First-principles data

HSE06 + SOC gives RhSeF [P3m1] an intrinsic Seebeck coefficient at 900 K of -69 μV K⁻¹.